Calculated properties

Calculations on the reaction MoF5* + H2 → MoHF4* + HF on Cu2O(100) terminated by 5.6 bridging OH per nm² (native Cu oxide model) with the chemisorbed product of MoF6 at O-H*, namely O-MoF5*, after HF is eliminated (lateral cell area: 1.43 nm²) with r²SCAN+rVV10 (remark: other bonds change too; the precursor's own reaction is doubtful) yield a length of the Mo-H bond created by the reaction, measured in the product of 1.70 Å.